1. sphalerite-type cadmium telluride, V_Te-H_i pair, charge state -1, C_2v symmetry: HSE06 at r²SCAN's lattice (remark: the cell may be too small) mean H–Cd distance over 2 neighbors of the defect H atom in a 64-site cell with one k-point 1.928 Å